Computed values

## Si dangling bond (backed by three O) with added F near the interface of nitrided SiO2 on Si(110), z = 6.1 Å into amorphous SiO2, with z = 0 at interface 1
r2SCAN meta-GGA results
remark: one site in one model; shallow levels aren't counted; a lower structure may be missing
equilibrium charge state for any Fermi level position in the Si gap: 0.00 e